{"compound": "rutile MgF2", "space_group": "P42/mnm", "system": "(100)-oriented surface", "method": "r²SCAN", "E_surf [J/m^2]": 0.88}
{"compound": "ScTi4N5", "space_group": "C2/m", "system": "(101) surface", "method": "r²SCAN", "E_surf [J/m^2]": 1.50}
{"compound": "La2GdSi2", "space_group": "P4/mbm", "system": "(001)-oriented surface", "method": "r²SCAN", "E_surf [J/m^2]": 1.18}
{"compound": "Ba3In2O6", "space_group": "I4/mmm", "system": "(100)-oriented surface", "method": "r²SCAN", "E_surf [J/m^2]": 0.82}
{"compound": "perovskite CaRhO3", "space_group": "Pnma", "system": "(121)-oriented surface", "method": "r²SCAN", "E_surf [J/m^2]": 1.43}
{"compound": "Ag2In2SeS3", "space_group": "C2", "system": "(001) surface", "method": "r²SCAN", "E_surf [J/m^2]": 0.40}
{"compound": "Y4SnN3", "space_group": "P63/mmc", "system": "(21-30) surface", "method": "r²SCAN", "remark": "perhaps lowered by a distortion", "E_surf [J/m^2]": 1.42}
{"compound": "SrCaPb", "space_group": "Pnma", "system": "(001)-oriented surface", "method": "r²SCAN", "E_surf [J/m^2]": 0.64}
{"compound": "AgCd2InS4", "space_group": "Cm", "system": "(001)-oriented surface", "method": "r2SCAN+rVV10", "E_surf [J/m^2]": 0.53}
{"compound": "Sr5Ta2O10", "space_group": "P21", "system": "(10-2)-oriented surface", "method": "r²SCAN", "E_surf [J/m^2]": 0.90}
{"compound": "Sr2Si3", "space_group": "Cmcm", "system": "(111)-oriented surface", "method": "r²SCAN", "E_surf [J/m^2]": 0.55}
{"compound": "Rb2PtO2", "space_group": "Immm", "system": "(011)-oriented surface", "method": "r²SCAN", "E_surf [J/m^2]": 0.44}
{"compound": "Sc2InS4", "space_group": "C2/m", "system": "(100) surface", "method": "r²SCAN", "E_surf [J/m^2]": 0.43}
{"compound": "In2BiAs", "space_group": "P-4m2", "system": "(110)-oriented surface", "method": "r2SCAN+rVV10", "E_surf [J/m^2]": 0.56}
{"compound": "GeTe", "space_group": "Pnma", "system": "(011)-oriented surface", "method": "r2SCAN+D4", "E_surf [J/m^2]": 0.30}
{"compound": "Co4Ru3", "space_group": "I4/mmm", "system": "(107)-oriented surface", "method": "r²SCAN", "E_surf [J/m^2]": 2.23}